Relaxed structures from a DFT study of the As vacancy at the Ga core of the Frank partial of vacancy type in GaAs (F-43m)

They can include metastable forms and reference structures, such as a clean host or a free molecule. Learned potentials proposed many of the starting structures, and made any amorphous part.

The defect in the dipole's cell (As307Ga308, charge -2, net moment 1 μB), relaxed in r2SCAN:
615
Lattice="21.3215 -21.2769 -1.8854 20.0624 21.2769 1.9412 0 0 16.0337" pbc="T T T"
As 23.968 -11.874 0.047
Ga 26.287 -11.025 0.025
As 26.286 -8.566 0.031
Ga 21.697 -7.755 0.05
Ga 28.527 -7.55 0.002
As 33.009 -7.363 -0.043
Ga 7.863 -6.66 0.044
Ga 35.242 -6.215 0.032
As 21.711 -5.31 0.049
Ga 24.015 -4.529 0.04
As 7.913 -4.187 0.03
Ga 30.611 -3.956 0.024
As 35.285 -3.696 0.014
Ga 10.274 -3.63 -0.034
Ga 3.357 -2.97 0.03
As 24.194 -2.103 0.034
As 3.507 -0.483 0.042
As 19.116 -18.351 0.096
Ga 21.497 -17.587 0.096
As 21.586 -15.123 0.072
Ga 23.941 -14.338 0.058
Ga 16.94 -14.114 0.079
As 16.996 -11.647 0.07
Ga 19.341 -10.955 0.063
Ga 12.423 -10.422 0.079
As 19.373 -8.504 0.06
As 12.438 -7.965 0.089
Ga 14.805 -7.401 0.057
As 28.458 -5.119 0.059
As 14.839 -4.968 0.058
Ga 17.184 -4.335 0.062
Ga 37.638 -2.86 0.063
As 17.242 -1.916 0.082
Ga 19.562 -1.187 0.058
Ga 26.524 -1.245 0.067
Ga 12.698 -0.601 0.09
As 37.746 -0.361 0.055
Ga 14.953 2.116 0.211
As 12.597 1.732 0.862
Ga 9.471 7.594 1.778
Ga 31.813 0.947 1.89
As 7.363 6.189 1.933
As 14.091 7.664 1.917
As 9.531 10.055 1.862
As 16.305 11.028 1.944
Ga 11.666 11.416 1.888
Ga 27.461 -14.285 2.029
As 27.474 -11.783 2.034
Ga 29.683 -10.598 2
As 29.754 -8.135 2.017
Ga 25.135 -7.773 2.041
Ga 31.885 -6.734 2.014
As 4.509 -3.853 2.031
Ga 6.895 -3.18 2.033
Ga 34.068 -2.905 2.02
As 20.692 -2.027 2.047
Ga 23.014 -1.275 2.023
As 7.178 -0.663 2.021
As 34.077 -0.294 2.033
Ga 4.82 0.309 2.02
As 23.006 1.156 2.039
Ga 25.334 1.902 2.03
As 4.973 2.813 2.009
As 32.158 3.44 2.021
Ga 7.377 3.61 2.014
Ga 34.533 4.012 2.032
As 25.322 4.317 2.023
As 18.54 4.514 2.039
Ga 27.682 4.854 2.005
Ga 20.834 5.284 2.021
As 34.648 6.502 2.018
As 27.733 7.303 2.003
As 20.85 7.725 1.99
Ga 30.103 7.838 2.016
Ga 23.169 8.453 1.994
Ga 16.34 8.587 1.959
As 30.119 10.298 2.004
As 23.19 10.9 1.981
Ga 25.532 11.572 1.988
Ga 18.613 11.859 1.961
As 25.563 14.025 1.977
As 18.636 14.315 1.951
Ga 20.977 15.091 1.965
As 21.051 17.552 1.958
As 22.687 -18.416 2.103
Ga 17.934 -17.506 2.097
As 25.121 -15.151 2.064
As 18.059 -15.025 2.082
Ga 20.418 -14.289 2.077
As 20.472 -11.826 2.066
As 13.538 -11.356 2.073
Ga 22.807 -11.053 2.054
Ga 15.889 -10.732 2.073
As 22.827 -8.599 2.053
As 15.912 -8.28 2.072
As 8.954 -7.588 2.056
Ga 18.259 -7.632 2.064
Ga 11.301 -6.98 2.063
As 25.113 -5.331 2.056
As 18.284 -5.195 2.066
As 11.317 -4.494 2.067
Ga 20.6 -4.462 2.053
Ga 27.358 -4.381 2.096
As 31.859 -4.205 2.088
Ga 13.724 -4.123 2.062
As 27.653 -1.981 2.144
As 13.697 -1.727 2.069
Ga 16.074 -1.081 2.07
Ga 38.969 0.443 2.055
As 16.255 1.311 2.085
Ga 18.527 2.083 2.053
Ga 13.994 5.27 2.122
As 11.568 4.756 2.533
As 12.743 1.497 3.379
As 10.847 6.898 3.653
Ga 29.52 -1.688 3.886
Ga 12.89 8.307 3.89
As 12.876 10.744 3.896
Ga 15.124 11.787 3.941
As 15.133 14.262 3.92
Ga 17.459 15.124 3.95
As 17.517 17.591 3.949
Ga 26.273 -11.041 4.041
As 26.278 -8.586 4.044
As 12.438 -7.956 4.044
Ga 28.515 -7.587 4.027
As 33.067 -7.447 4.016
Ga 35.275 -6.254 4.044
As 35.283 -3.733 4.033
Ga 3.36 -2.975 4.029
Ga 19.546 -1.177 4.036
As 3.513 -0.489 4
Ga 1.175 0.385 3.997
As 30.557 0.484 3.999
Ga 35.359 0.494 4.025
Ga 21.87 1.997 4.039
Ga 15.041 2.11 4.021
As 8.557 2.609 4.041
As 35.62 3.03 4.036
Ga 3.752 3.647 3.995
As 21.922 4.433 4.032
Ga 31.124 4.429 4.038
Ga 24.237 5.159 4.036
Ga 17.436 5.34 4.041
As 31.205 6.899 4.023
Ga 33.565 7.456 4.023
As 24.277 7.593 4
As 17.441 7.774 3.982
Ga 26.622 8.23 3.986
Ga 19.741 8.572 3.995
As 26.644 10.672 3.987
As 19.75 11.021 3.972
Ga 29.014 11.225 4.005
Ga 22.079 11.777 3.982
As 22.122 14.235 3.971
Ga 24.475 14.947 3.983
Ga 19.88 18.387 3.96
As 19.987 20.865 3.952
As 19.111 -18.357 4.103
Ga 21.494 -17.594 4.107
As 21.58 -15.13 4.084
Ga 23.935 -14.348 4.072
Ga 16.933 -14.127 4.083
As 23.958 -11.885 4.06
As 16.99 -11.66 4.074
Ga 19.334 -10.965 4.071
Ga 12.427 -10.413 4.061
As 19.363 -8.516 4.068
Ga 21.686 -7.768 4.059
Ga 14.801 -7.385 4.081
Ga 7.856 -6.656 4.06
As 21.681 -5.327 4.062
As 28.505 -5.198 4.058
As 14.825 -4.946 4.089
Ga 23.978 -4.551 4.06
Ga 17.174 -4.333 4.069
As 7.899 -4.18 4.062
Ga 30.538 -3.842 4.098
Ga 37.642 -2.86 4.059
As 24.034 -2.123 4.074
As 17.231 -1.913 4.054
Ga 26.31 -1.299 4.064
Ga 12.702 -0.79 4.128
As 37.722 -0.363 4.053
Ga 8.25 0.105 4.146
As 26.385 1.095 4.065
As 19.562 1.254 4.083
As 28.735 4.064 4.057
As 15.17 4.505 4.081
Ga 10.265 -3.655 4.174
Ga 11.03 3.095 4.245
As 10.35 -1.234 4.812
Ga 28.617 1.759 4.803
Ga 9.558 7.34 5.778
As 9.597 9.887 5.816
As 7.351 6.146 5.895
As 13.989 7.536 5.925
Ga 11.683 11.334 5.909
Ga 27.495 -14.314 6.043
As 27.489 -11.811 6.03
Ga 29.721 -10.671 5.95
As 29.78 -8.202 5.996
Ga 25.14 -7.764 6.047
Ga 31.895 -6.776 6.026
Ga 27.399 -4.372 6.048
As 4.476 -3.87 6.04
Ga 34.085 -2.956 6.049
As 34.135 -0.352 6.047
Ga 4.673 0.329 6.029
Ga 31.913 0.817 6.033
Ga 25.224 1.883 6.046
As 4.957 2.814 5.997
As 32.15 3.368 6.039
Ga 7.379 3.598 6.014
Ga 34.518 3.99 6.038
As 25.339 4.314 6.034
Ga 27.675 5.015 6.035
Ga 20.818 5.273 6.039
As 34.641 6.484 6.029
As 27.712 7.417 6.019
As 20.861 7.718 5.997
Ga 30.107 7.843 6.022
Ga 16.25 8.517 5.974
Ga 23.177 8.454 6.004
As 30.127 10.304 6.011
As 23.191 10.899 5.99
As 16.278 10.98 5.951
Ga 25.537 11.552 5.998
Ga 18.592 11.833 5.971
As 25.563 14.011 5.99
As 18.626 14.295 5.957
Ga 20.969 15.08 5.97
As 21.053 17.543 5.963
As 22.697 -18.416 6.113
Ga 17.932 -17.507 6.103
As 25.138 -15.156 6.072
As 18.055 -15.026 6.09
Ga 20.413 -14.289 6.085
As 20.469 -11.826 6.075
As 13.524 -11.341 6.078
Ga 22.804 -11.051 6.064
Ga 15.883 -10.751 6.078
As 22.829 -8.595 6.06
As 15.906 -8.304 6.074
As 8.968 -7.597 6.061
Ga 18.248 -7.643 6.071
Ga 11.35 -7.109 6.076
As 25.137 -5.319 6.052
As 18.261 -5.208 6.073
As 11.403 -4.679 6.082
Ga 20.571 -4.472 6.061
As 31.903 -4.274 6.054
Ga 13.736 -4.021 6.096
Ga 6.839 -3.181 6.063
As 20.601 -2.038 6.063
As 27.722 -1.954 6.052
As 13.847 -1.575 6.135
Ga 22.901 -1.272 6.051
Ga 16.195 -1.038 6.078
As 6.929 -0.647 6.082
Ga 38.967 0.437 6.057
As 22.933 1.155 6.051
As 16.054 1.367 6.129
Ga 18.392 2.099 6.075
As 18.511 4.527 6.067
Ga 13.898 5.085 6.065
As 12.111 3.437 6.379
As 10.382 -1.198 7.34
Ga 28.603 1.764 7.282
As 10.704 6.868 7.836
Ga 12.83 8.212 7.927
As 12.87 10.672 7.922
As 15.141 14.242 7.941
Ga 26.285 -11.047 8.039
As 26.285 -8.594 8.04
Ga 28.539 -7.631 8.013
As 33.073 -7.458 8.036
As 28.515 -5.233 8.02
Ga 23.969 -4.551 8.04
As 7.914 -4.187 8.048
Ga 30.543 -3.87 8.021
Ga 10.275 -3.63 7.984
Ga 3.361 -2.972 8.044
As 24.029 -2.123 8.03
Ga 26.312 -1.306 8.026
Ga 8.337 0.201 7.961
Ga 1.171 0.386 8.033
As 26.38 1.091 8.03
As 8.59 2.817 8.042
As 35.618 3.024 8.043
Ga 3.772 3.645 8.002
As 28.731 4.067 8.023
As 21.925 4.435 8.043
Ga 31.122 4.417 8.038
Ga 24.237 5.163 8.024
As 31.205 6.889 8.027
Ga 33.559 7.465 8.026
As 24.273 7.596 8.018
As 17.445 7.775 7.978
Ga 26.618 8.231 8.045
Ga 19.745 8.568 7.991
As 26.64 10.67 8.018
As 19.749 11.016 7.978
Ga 29.009 11.22 8.013
Ga 15.111 11.759 7.95
Ga 22.076 11.771 7.991
As 22.111 14.227 7.979
Ga 24.462 14.934 7.988
Ga 17.464 15.118 7.959
As 17.512 17.589 7.951
Ga 19.884 18.389 7.963
As 20.006 20.868 7.955
As 19.114 -18.353 8.107
Ga 21.495 -17.59 8.108
As 21.583 -15.127 8.087
Ga 23.938 -14.346 8.073
Ga 16.934 -14.124 8.094
As 23.965 -11.884 8.062
As 16.988 -11.656 8.086
Ga 19.332 -10.965 8.078
Ga 12.421 -10.427 8.095
As 19.359 -8.516 8.074
As 12.435 -7.969 8.106
Ga 21.68 -7.769 8.061
Ga 14.8 -7.405 8.074
Ga 7.863 -6.66 8.06
Ga 35.28 -6.264 8.065
As 21.674 -5.327 8.06
As 14.83 -4.972 8.076
Ga 17.174 -4.338 8.082
As 35.291 -3.742 8.064
Ga 37.649 -2.864 8.07
As 17.216 -1.918 8.104
Ga 29.484 -1.722 8.133
Ga 19.526 -1.181 8.085
Ga 12.701 -0.602 8.109
As 3.507 -0.484 8.057
As 37.725 -0.367 8.065
As 30.537 0.451 8.059
Ga 35.366 0.49 8.06
As 19.564 1.25 8.054
Ga 21.869 2 8.061
As 15.109 4.525 8.113
Ga 17.391 5.343 8.077
Ga 14.954 2.119 8.23
Ga 10.734 4.362 8.155
As 12.598 1.731 8.884
Ga 9.475 7.57 9.8
As 14.086 7.667 9.94
As 9.534 10.025 9.888
Ga 11.687 11.338 9.923
Ga 27.46 -14.291 10.048
Ga 29.686 -10.618 10.026
As 29.761 -8.162 10.04
Ga 25.131 -7.778 10.041
Ga 31.908 -6.782 10.049
As 25.111 -5.335 10.034
Ga 27.36 -4.393 9.977
As 31.9 -4.267 10.006
As 4.509 -3.852 10.049
Ga 6.895 -3.18 10.05
As 27.657 -1.987 9.968
As 7.179 -0.663 10.038
Ga 4.82 0.307 10.036
As 4.972 2.81 10.025
Ga 7.378 3.604 10.03
Ga 34.528 3.999 10.044
As 25.311 4.324 10.045
Ga 20.833 5.285 10.048
As 7.362 6.179 9.951
As 34.64 6.491 10.03
As 27.731 7.306 10.035
As 20.848 7.726 10.011
Ga 30.104 7.826 10.031
Ga 23.167 8.454 10.02
Ga 16.337 8.584 9.977
As 30.118 10.29 10.018
As 23.189 10.9 10.002
As 16.303 11.026 9.965
Ga 25.532 11.57 10.012
Ga 18.612 11.855 9.979
As 25.563 14.024 9.997
As 18.636 14.311 9.97
Ga 20.977 15.088 9.982
As 21.057 17.549 9.97
As 22.684 -18.416 10.118
Ga 17.946 -17.495 10.11
As 25.119 -15.155 10.081
As 18.064 -15.018 10.098
Ga 20.421 -14.286 10.093
As 20.472 -11.824 10.081
As 27.473 -11.792 10.051
As 13.538 -11.359 10.088
Ga 22.806 -11.055 10.068
Ga 15.888 -10.734 10.09
As 22.823 -8.601 10.061
As 15.909 -8.282 10.089
As 8.953 -7.59 10.072
Ga 18.255 -7.635 10.081
Ga 11.301 -6.982 10.081
As 18.276 -5.198 10.085
As 11.317 -4.496 10.086
Ga 20.59 -4.465 10.071
Ga 13.724 -4.124 10.083
Ga 34.093 -2.94 10.083
As 20.655 -2.029 10.071
As 13.697 -1.728 10.092
Ga 22.96 -1.268 10.05
Ga 16.073 -1.08 10.101
As 34.107 -0.323 10.069
Ga 38.967 0.442 10.067
Ga 31.879 0.896 10.086
As 22.997 1.161 10.062
As 16.253 1.313 10.108
Ga 25.325 1.913 10.056
Ga 18.526 2.084 10.082
As 32.15 3.407 10.066
As 18.539 4.515 10.061
Ga 27.667 4.861 10.065
Ga 13.994 5.272 10.142
As 11.57 4.75 10.552
As 12.742 1.495 11.401
As 10.848 6.89 11.681
Ga 12.891 8.298 11.925
As 12.879 10.733 11.949
As 26.261 -8.59 12.048
Ga 28.492 -7.588 12.028
As 28.435 -5.192 11.998
Ga 23.999 -4.544 12.049
Ga 30.557 -4.033 11.984
Ga 3.357 -2.974 12.045
As 24.091 -2.117 12.032
Ga 26.384 -1.292 12.01
As 3.512 -0.488 12.015
Ga 1.173 0.385 12.011
Ga 15.039 2.112 12.043
As 35.634 3.056 12.049
Ga 3.75 3.645 12.011
As 31.207 6.899 12.041
Ga 33.567 7.453 12.041
As 24.278 7.589 12.023
As 17.438 7.775 12.002
Ga 26.626 8.22 12.023
Ga 19.739 8.573 12.015
As 26.645 10.665 12.011
As 19.749 11.023 11.992
Ga 29.013 11.223 12.019
Ga 15.125 11.781 11.969
Ga 22.077 11.778 12.002
As 22.121 14.236 11.99
As 15.137 14.257 11.97
Ga 24.475 14.948 12
Ga 17.462 15.122 11.972
As 17.526 17.589 11.956
Ga 19.886 18.386 11.967
As 19.986 20.865 11.962
As 19.113 -18.35 12.121
Ga 21.495 -17.593 12.123
As 21.581 -15.129 12.101
Ga 23.934 -14.349 12.088
Ga 16.943 -14.115 12.101
As 23.954 -11.886 12.075
As 16.997 -11.65 12.092
Ga 19.341 -10.958 12.087
Ga 26.267 -11.044 12.054
Ga 12.428 -10.414 12.078
As 19.37 -8.509 12.083
As 12.44 -7.956 12.061
Ga 21.693 -7.763 12.07
Ga 14.803 -7.384 12.1
As 33.032 -7.405 12.103
Ga 7.855 -6.656 12.076
Ga 35.255 -6.228 12.082
As 21.698 -5.321 12.07
As 14.829 -4.945 12.109
Ga 17.179 -4.332 12.092
As 7.898 -4.18 12.079
As 35.312 -3.706 12.091
Ga 37.655 -2.859 12.063
As 17.241 -1.912 12.084
Ga 19.56 -1.18 12.079
Ga 12.701 -0.792 12.149
As 37.74 -0.36 12.067
Ga 35.399 0.535 12.06
As 26.433 1.097 12.059
As 19.57 1.252 12.11
Ga 21.88 1.992 12.072
As 8.555 2.609 12.061
As 28.76 4.008 12.08
As 21.924 4.43 12.057
Ga 31.135 4.432 12.082
As 15.168 4.507 12.102
Ga 24.239 5.154 12.068
Ga 17.434 5.342 12.062
Ga 10.264 -3.655 12.192
Ga 8.248 0.105 12.163
As 30.637 0.386 12.16
Ga 11.028 3.093 12.264
Ga 29.754 -1.818 12.674
As 10.348 -1.234 12.83
Ga 28.667 1.702 12.882
Ga 9.555 7.352 13.805
As 7.35 6.151 13.916
As 9.594 9.902 13.854
As 27.482 -11.799 14.048
Ga 29.697 -10.629 13.972
As 29.752 -8.15 14.014
Ga 31.731 -6.526 14.008
Ga 27.38 -4.399 14.034
Ga 31.864 -3.904 14.048
Ga 34.042 -2.814 14.049
As 27.638 -1.993 13.986
Ga 4.67 0.33 14.046
As 4.955 2.815 14.015
Ga 7.377 3.601 14.033
As 34.653 6.499 14.048
As 27.723 7.37 14.042
As 13.99 7.536 13.955
As 20.861 7.717 14.015
Ga 30.106 7.85 14.037
Ga 16.25 8.519 13.996
Ga 23.178 8.453 14.023
As 30.125 10.308 14.025
As 23.191 10.898 14.007
As 16.279 10.982 13.978
Ga 11.673 11.372 13.95
Ga 25.537 11.554 14.016
Ga 18.591 11.837 13.991
As 25.562 14.013 14.008
As 18.626 14.299 13.98
Ga 20.969 15.083 13.988
As 21.05 17.547 13.979
As 22.696 -18.414 14.132
Ga 17.944 -17.493 14.126
As 25.137 -15.153 14.09
As 18.064 -15.014 14.109
Ga 20.419 -14.283 14.103
Ga 27.492 -14.305 14.062
As 20.472 -11.821 14.093
As 13.532 -11.33 14.096
Ga 22.805 -11.049 14.081
Ga 15.891 -10.74 14.096
As 22.826 -8.595 14.076
As 15.917 -8.294 14.092
Ga 25.134 -7.772 14.06
As 8.968 -7.596 14.078
Ga 18.261 -7.634 14.089
Ga 11.351 -7.108 14.093
As 25.125 -5.33 14.059
As 18.284 -5.199 14.091
As 11.404 -4.678 14.099
Ga 20.601 -4.467 14.079
Ga 13.738 -4.02 14.115
As 4.472 -3.867 14.058
Ga 6.836 -3.18 14.08
As 20.681 -2.034 14.084
Ga 23.014 -1.288 14.074
Ga 16.198 -1.039 14.102
As 6.926 -0.647 14.099
As 34.211 -0.257 14.074
Ga 38.977 0.443 14.077
As 22.975 1.142 14.069
As 16.056 1.366 14.147
Ga 25.274 1.856 14.06
Ga 18.395 2.098 14.095
As 32.174 3.404 14.079
Ga 34.536 4.008 14.064
As 25.359 4.293 14.051
As 18.511 4.526 14.085
Ga 27.709 4.95 14.071
Ga 13.897 5.086 14.089
Ga 20.818 5.273 14.06
As 13.849 -1.575 14.155
Ga 31.966 0.861 14.208
As 12.107 3.441 14.399
As 10.379 -1.198 15.357
Ga 28.794 1.604 15.372
As 10.704 6.876 15.857
As 12.865 10.69 15.949
As 30.583 0.031 16.043
Ga 8.335 0.202 15.978
Ga 3.77 3.647 16.021
As 28.782 3.976 16.044
Ga 24.246 5.149 16.035
As 31.208 6.925 16.044
Ga 33.568 7.477 16.045
As 24.278 7.586 16.031
As 17.448 7.775 15.995
Ga 12.826 8.227 15.95
Ga 26.624 8.223 16.049
Ga 19.746 8.571 16.007
As 26.642 10.665 16.029
As 19.75 11.019 15.995
Ga 29.009 11.221 16.029
Ga 15.106 11.774 15.971
Ga 22.076 11.774 16.006
As 22.112 14.23 15.996
As 15.133 14.256 15.967
Ga 24.461 14.937 16.004
Ga 17.456 15.128 15.978
As 17.511 17.598 15.972
Ga 19.88 18.39 15.982
As 20.012 20.869 15.973
Ga 1.171 0.388 16.052
Ga 35.404 0.521 16.095
As 26.468 1.131 16.054
As 19.577 1.246 16.065
Ga 21.885 1.99 16.068
As 8.588 2.82 16.06
As 35.638 3.049 16.072
As 21.932 4.427 16.056
As 15.11 4.522 16.131
Ga 31.142 4.468 16.053
Ga 17.39 5.344 16.093
Ga 10.73 4.37 16.173
